Simulation summary

Sr2Zn5Ge3 (Cmm2), Al substituting for Zn (next to 1 Ge and 4 Zn), 1 in 15 by DFT-r2SCAN (remark: doubtful) → substitutional energy -0.02 eV